Computed values

- Hf2Ge (I4/mcm): DFT (r2SCAN) bulk modulus 141 GPa
- Cu2HgSiTeS3 (Cm): DFT (r2SCAN) bulk modulus 69 GPa
- Y2AgAl3 (Cm): DFT (PBEsol) bulk modulus 82 GPa
- Sr4CaTe5 (I4/m): r²SCAN+rVV10 bulk modulus 38 GPa
- YRh3B2 (P6/mmm): DFT (r2SCAN) bulk modulus 225 GPa
- WMnB2 (Amm2): DFT (r2SCAN) bulk modulus 277 GPa
- Zr4Ir2N (Fd-3m): DFT (r2SCAN) bulk modulus 196 GPa
- Y4Pd3Al16 (P4/mmm): DFT (PBEsol) bulk modulus 97 GPa
- breathing pyrochlore CuInCr4S8: DFT (r2SCAN) bulk modulus 92 GPa
- Ir2SnSi (Pmmn): DFT (r2SCAN) bulk modulus 195 GPa
- Ba2YInTe5 (Cmc2_1): r²SCAN+rVV10 bulk modulus 33 GPa
- Er2Mo2C3 (C2/m): DFT (r2SCAN) bulk modulus 172 GPa
- Hf4ZrC5 (I4/m): DFT (r2SCAN) bulk modulus 243 GPa
- Nd5AsS5 (C2/m): DFT (r2SCAN) bulk modulus 71 GPa
- NiAsO3 (P1): r²SCAN+U bulk modulus 99 GPa
- Ba4Cu2Sc2O9 (Fmmm): r²SCAN+U bulk modulus 102 GPa